| crystal | space group | case | theory | remark | result |
|---|---|---|---|---|---|
| hydroxylated monoclinic ZrO2(-111), with 4.5 bridging OH per nm² | - | reaction O-Zr(OMe)3* + H2O → O-Zr(OH)(OMe)2* + MeOH (co-reactant's ligand exchange; following O-H* + Zr(OMe)4 → O-Zr(OMe)3* + MeOH; the grafted Zr is bonded to two O of the surface), 1.33 nm² cell | r2SCAN+rVV10 | not checked against measurements | adsorption energy E_ads of the reactant (negative = exothermic) -1.15 eV; ΔE from infinitely separated reactants to infinitely separated products 0.14 eV; ΔE_rxn (separated reactants → separated products, best site found) 0.09 eV; ΔE (separated reactants → adsorbed products, before desorption) -0.60 eV; energy cost of releasing the product molecule from the surface into the gas phase 0.74 eV |
| monoclinic HfO2 | - | pair made of a Nb substitutional on Hf and an O-site vacancy (Nb_Hf–V_O), charge -1, spin 1, on the O site with 4 Hf at a mean 2.20 Å, about C1 symmetry, nucleus: O with 3 Hf at 2.04 to 2.13 Å, 3.52 Å from the atom with the most spin | r2SCAN on HSE06 geometries | - | atomic spin population (Voronoi partitioning) 0.032 electrons |
| α-cristobalite SiO2(101) with a single-silanol density of 4.9 nm⁻² | - | reaction Al-O-H* + AlMe3 → Al-O-AlMe2* + CH4 (next cycle's ligand exchange; following O-H* + AlMe3 → O-AlMe2* + CH4 and then O-AlMe2* + H2O → O-AlMe(OH)* + CH4 and then O-AlMe(OH)* + H2O → O-Al(OH)2* + CH4; the grafted Al is bonded to one O and one OH of the surface), simulation box cross-sectional area: 1.63 nm2 | r2SCAN+rVV10 | the reference surface relaxed to a lower form; the starting fragment isn't quite the equation's | TS bond length of the new H-C bond 1.44 Å; TS bond length of the new Al-O bond 1.88 Å; TS bond length of the scissile O-H bond 1.20 Å; TS bond length of the scissile Al-C bond 2.11 Å; lower bound on the magnitude of the TS imaginary frequency 772 cm^-1 |
| C2H4* dissociation to 2 CH2* on the Al termination of NiAl(100) | - | - | r2SCAN+rVV10//rev-vdW-DF2 | not checked against measurements | reaction energy with each species adsorbed separately -0.43 eV |
| InP:Sn (F-43m, N_Sn = 6.1×10²⁰ cm⁻³, 3.12% of P sites) | - | non-SOC calculation, ordered array of charge-neutral dopants, undoped r2SCAN+rVV10 cell parameters | LAK on r2SCAN geometries | not checked against measurements; its carriers are neither clearly free nor bound; the valence band edge is ill-defined | theoretical mean in-gap impurity-band position ⟨EIB⟩ − E_VBM (majority spin) 0.11 eV; theoretical energy of the in-gap impurity band bottom in the majority-spin channel with respect to the valence band edge -0.01 eV; theoretical top of the majority-spin in-gap impurity band relative to the VBM 0.27 eV; degree of filling of the spin-majority impurity band in the forbidden gap 98 %; fraction of the majority-spin in-gap impurity band localized on Sn 23 %; projection of the spin-up (majority) in-gap impurity band onto the atoms adjacent to Sn 18 % |
| amorphous In-Ga oxide (In:Ga = 1:2) | - | Ga atom (neighbours O at 1.85, 1.85, 1.85 and 1.87 Å; nearest metal Ga at 2.94 Å; 2.57 Å from the defect) at an O vacancy (charge +2; the missing O was bonded to 3 Ga; nearest metals Ga at 2.2 Å, Ga at 2.6 Å, Ga at 2.6 Å, Ga at 3.1 Å and Ga at 3.2 Å) | LAK on r2SCAN geometries | such values missed their lab check; a learned potential made the glass; includes a lasting rearrangement of the glass | ⁷¹Ga quadrupolar coupling constant C_Q 22.3 MHz; ηQ 0.40 |
| transition state for the gas-phase protolysis reaction Mo(NH2)Cl4 + NH3 → Mo(NH2)2Cl3 + HCl | - | doublet PES | ωB97X-D3(BJ) | - | distance between the H and Cl atoms of the bond being made 1.37 Å; MBO of the forming H–Cl bond 0.77 |
| V_O containing one H in amorphous In_3Al_1Zn_2O_x | - | - | HISS | a learned potential made the glass; not checked against measurements | standard deviation over sites of the reaction energy per H for filling the vacancy from H2 gas, charge state 0 empty and +1 filled, Fermi level at the CBM 0.64 eV; standard deviation over sites of the reaction energy per H for filling the vacancy from H2 gas, charge state +2 empty and +1 filled, Fermi level at the CBM 0.59 eV |
| amorphous In-Zn oxide (In:Zn = 1:2) | - | O atom (neighbours Zn at 1.95 Å (which has 4 O), Zn at 2.00 Å (4 O), In at 2.10 Å (5 O), Zn at 2.45 Å (3 O); 3.34 Å from the defect) at an O vacancy (charge 0; the missing O was bonded to 1 In and 2 Zn; nearest metals Zn at 1.6 Å, Zn at 1.6 Å, In at 1.9 Å, Zn at 3.3 Å and Zn at 3.4 Å), 1 eV broadening, energy scale calibrated to ZnO's measured peak | LAK with a full core hole on r2SCAN geometries | such values missed their lab check; a learned potential made the glass | oxygen K-edge XAS onset (0.25 Mb cross-section threshold) 531.53 eV; centre of gravity of the oxygen K-edge X-ray absorption spectrum over 528–548 eV 538.11 eV; energy position of peak 1 of 2 in the O K-edge X-ray absorption near-edge structure 534.5 eV; O K-edge photoabsorption peak location (no. 2 of 2) 536.1 eV |
| single Rh impurity atom in a bond-switched amorphous SiO2 network at ordinary density | - | q = +2, ensemble mean over amorphous models, lowest-energy site in each | DFT-r2SCAN | this method missed its lab check; the glass is a bond-switching model | separation of the rhodium atom from its closest neighbor 2.06 Å |
| non-crystalline InGaZnO4 bearing 6.9 surface OH groups per nm² | - | reaction O-H* + O-TiCl3* → (O)2TiCl2* + HCl (later ligand exchange; following O-H* + TiCl4 → O-TiCl3* + HCl; the grafted Ti is bonded to one O and one OH of the surface), simulation box cross-sectional area: 1.16 nm2 | HSE06-D3(BJ)//r2SCAN+rVV10 | one patch of a glass that a learned potential made | theoretical pre-reaction bandgap of the thin slab with surface states included 2.94 eV; ε_HOMO of the starting slab relative to the vacuum level -7.34 eV; vacuum-referenced LUMO level of the slab prior to the reaction -4.40 eV; theoretical HOMO–LUMO gap of the thin slab at the TS (including surface states) 3.00 eV; theoretical E_LUMO − E_HOMO of the thin slab after the step (surface states counted, any volatile product removed) 2.98 eV; E_HOMO − E_vac of the slab after the reaction step with any gaseous product removed -7.33 eV |
| uncovered (111) face of copper | - | N atom (in C8H24N4Ta; bonded to 2 C and Ta; one of 4 alike) of the adsorbed product of the step Ta(NMe2)5 → Ta(NMe2)4* + NMe2*, areal coverage of 1.14 per square nanometer | r2SCAN on r2SCAN+rVV10 geometries | the product may have lower forms | ground-state Bader charge of N -1.29 e; highest minus lowest initial-state N 1s core-level shift (CLS) among like atoms 0.14 eV |
| transgranular (lattice) diffusion of Cl in fcc Ir | - | - | DFT-PBEsol | the same calculation in r2SCAN missed its lab check | diffusion activation energy Q, including any defect formation 3.47 eV |
| pair of neutral Os and Hg atoms in vacuum | - | unrestricted formalism, lowest electronic state obtained | scalar-relativistic PBE0 | unlike r2SCAN's | net unpaired electron count at an internuclear distance of 2 Å 2 |
| solid Pt(C8H8F6NO2)2 (C8H8F6NO2 has SMILES COCCN=C(C=C([O-])C(F)(F)F)C(F)(F)F) | - | hypothetical molecular crystal isostructural with the Pd analogue, space group P-1, 2 f.u. per primitive cell, ordered approximation to a disordered crystal | r2SCAN+rVV10//rev-vdW-DF2 | the same calculation in rev-vdW-DF2 missed its lab check on differences between like compounds | sublimation enthalpy ΔH_sub at 298 K 163.7 kJ/mol |
| NH3* dissociation into NH2* + H* on the Ru(10-15) surface at an acac coverage of 1.8 nm⁻² | - | 1.69 nm² cell, acac: acetylacetonate | r2SCAN+rVV10//rev-vdW-DF2 | the same calculation in rev-vdW-DF2 missed its lab check on clean surfaces' barriers | forward barrier Ea,fwd, referenced to the adsorbed reactant 1.18 eV; reverse activation energy relative to the separately adsorbed products 1.61 eV |
| cubic BN | - | B-on-N antisite (B_N), M_tot = 2 μ_B at q = 0, M_tot = 1 μ_B at q = -1 | DFT-HSE06 | the spin is unsure; such values missed their lab check | emission bandwidth at 0 K for electron capture by a center of charge 0 0.73 eV; spectral width of the emission at T = 0 K (h⁺ capture, initial q = -1) 0.69 eV |
| aqueous-phase rupture of the W–O linkage in WO2(OH)-OWO2OH, a cluster mimicking WO3, by HF2⁻ in the presence of NH4⁺ | - | 3 extra explicit H2O, [preassociated etchant] = 1 M, via initial coordination of the entering group to the metal | ωB97M-V/SMD//B3LYP-D4 | this method missed its lab check; the vibrations don't confirm a saddle; includes the metal's uptake of water; the metal may hold too few waters; forms with a further bridge, which can be much lower, were left out | electronic energy of TS3 (W-O bond cleavage) relative to the separated reactants -132.7 kJ/mol |
| 2H-WSe2 (P63/mmc) with Mn on 4.17% of the W sites (6.7×10²⁰ cm⁻³) | - | bulk layered crystal, periodic array of neutral dopants, at the undoped r2SCAN+rVV10 lattice, site symmetry mm2, no spin-orbit coupling | LAK on r2SCAN+rVV10 geometries | not checked against measurements; another form is close in energy, and other methods may prefer it; one dopant per cell can't show mixed charge states | free-carrier-to-dopant ratio n_free/N_dop (carriers in host bands) 0.00 |
| amorphous 3:2:1 indium-gallium-zinc oxide | - | O atom (neighbours In at 2.06 Å (which has 6 O), In at 2.06 Å (6 O), In at 2.13 Å (6 O); 3.76 Å from the defect) at interstitial H (charge -1; as H on metal; nearest metals Ga at 1.5 Å, In at 2.3 Å, Ga at 3.4 Å, Ga at 3.7 Å and Zn at 3.8 Å) | r2SCAN ΔSCF | not checked against measurements; a learned potential made the glass; usually not the lowest form at this charge; includes a lasting rearrangement of the glass; without the cell's charged background, about 0.2 eV higher per unit of positive charge | O 1s binding energy relative to the average for oxygen in the defect-free film -0.87 eV |
| the reaction Al(CH3)Cl* → AlCl* + CH3* on Al/Ru-terminated RuAl(110) | - | - | harmonic transition-state theory on RPBE//rev-vdW-DF2 | - | log10 kf(200 °C) in s⁻¹ 9.6; log10 kf(300 °C) in s⁻¹ 9.9; log10 kf(400 °C) in s⁻¹ 10.2; log10 of the reverse reaction rate per site in s⁻¹ at unit coverages and 300 °C 10.8 |
| amorphous 5:1:3 indium-gallium-zinc oxide | - | O atom (bonded to 2 In and 1 Zn; 3.67 Å from the defect) at interstitial H (charge +1; as a hydroxyl; nearest metals Ga at 2.5 Å, In at 2.6 Å, In at 2.6 Å, In at 2.9 Å and In at 3.1 Å) | DFT-r2SCAN | such values missed their lab check; a learned potential made the glass | oxygen-17 quadrupolar coupling C_Q 4.35 MHz; ηQ 0.78 |
| V2N | P-31m | Si substitutional on N (Si_N), lowest-energy inequivalent site | PBEsol on r2SCAN geometries | not checked against measurements | E_sol(Si) vs. bulk Si and N2 5.77 eV |
| WCl6 adsorbed on Si(100)-(2×1), with one OH and one H on each dimer, and every OH on the same side of the row | - | coverage 0.85 per nm², intact | HSE06-D3//r2SCAN+rVV10 | not checked against measurements; its spin isn't that in which it was relaxed; the program warned about an electronic state; the gap nearly closes, so it's sensitive to the cell and method; the surface is metastable, as it has a lower form; at best metastable, as a reacted form is lower in r2SCAN+rVV10 | Ead (negative values indicate attraction to the surface) -0.81 eV |
| hydroxylated anatase TiO2 (001) facet with 4.7 singly coordinated OH groups per nm² | - | surface O atom (bonded to 2 Ti, and to Zr of the adsorbate; 1.2 Å below the adsorbate-free surface's top heavy atom; one of 2 alike) beside intact adsorbed ZrCl4, areal coverage of 0.78 per square nanometer | r2SCAN on r2SCAN+rVV10 geometries | the real surface's full reconstruction is left out | ground-state Bader charge of O -1.21 e; atoms-in-molecules (AIM) charge on O with the core vacancy present and its charge counted -0.79 e; highest minus lowest initial-state O 1s core-level shift (CLS) among like atoms 0.14 eV |
| cubic diamond (C) | - | pair made of a substitutional Sn impurity and a native C interstitial (Sn_C–C_i), charge -1, Cs symmetry, local vibrational mode: the highest of 5 found about its light atoms, mainly a stretch of C-C | DFT-r2SCAN | the defect has a further local mode, which wasn't calculated | mode frequency (harmonic) 1861 cm^-1; ω_harm (¹²C → ¹³C at the defect's C) 1823 cm^-1; ω_harm (¹²C → ¹³C at one C 1.32 Å from defect C) 1833 cm^-1 |
| clean TiN(100) | - | reaction SiH2I2 → SiH2I* + I* (dissociative adsorption), slab model with a 1.16 nm² lateral cell | RPBE//r2SCAN+rVV10 | r2SCAN+rVV10 missed its lab check on barriers; a barrierless path may exist; its electronic state is in doubt | ΔE‡ (from the adsorbed state) 0.19 eV; transition-state energy relative to the separated reactants -0.91 eV; ΔE‡_rev 0.05 eV |
| one F atom on freestanding O-doped porous graphene (one C₆ ring removed, O substituting for the 6 rim atoms) | - | at the transition state for permeation | r2SCAN+rVV10 | an electronic state is unsure | out-of-plane distance from the sheet's midplane 0.00 Å; q_Bader(F) -0.43 e; on-site magnetic moment of F within the PAW radius 0.48 μ_B; d_min(guest F–sheet O) 2.81 Å; max. atomic displacement (sheet) 0.01 Å; host-sheet strain energy E_strain 0.01 eV |
| AlN(10-10), with one OH on each top Al and one H on each top N | - | Cl atom (bonded to Mo; one of 2 alike) of intact adsorbed MoO2Cl2, coverage 1.08 per nm² | PBEsol ΔSCF on r2SCAN+rVV10 geometries | not checked against measurements; the surface is metastable, as it has a lower form | Cl 2p3/2 XPS chemical shift referenced to the Cl atom bonded to Mo in the free MoO2Cl2 molecule -3.11 eV |
| ordered In0.5Ga0.5As | - | In primary knock-on atom (PKA), CuAu-ordered zinc-blende lattice, recoiling atom coordinated by 4 As, 144-atom supercell at 0 K, launched roughly 3° away from [-1-1-1] (67° from the nearest bonded neighbour), 2.1 Å impact parameter on the As atom 4.3 Å ahead, one trajectory, recoil energy 9.09 eV | r2SCAN molecular dynamics | may be off, as a trajectory didn't conserve energy well | excess potential energy over the defect-free crystal at t = 8.04 fs 0.31 eV; excess potential energy over the defect-free crystal at t = 10.99 fs 0.51 eV; excess potential energy over the defect-free crystal at t = 16.99 fs 0.95 eV; excess potential energy over the defect-free crystal at t = 23.17 fs 1.36 eV; excess potential energy over the defect-free crystal at t = 32.79 fs 1.91 eV; excess potential energy over the defect-free crystal at t = 49.94 fs 2.92 eV |
| gas-phase reaction BMe2(SiH3) → BMe(SiH3) + Me | - | - | a collision-limit estimate on ωB97M(2)//PBE0-D3(BJ) | not checked against measurements | upper bound on log10(k∞/s⁻¹) at 200 °C -28.1; upper bound on log10(k∞/s⁻¹) at 300 °C -19.9; upper bound on log10(k∞/s⁻¹) at 400 °C -14.2 |
| Si_1 on clean TiC(100) | - | - | rev-vdW-DF2 | not checked against measurements | adsorption energy relative to the free atom (negative = bound) -4.048 eV |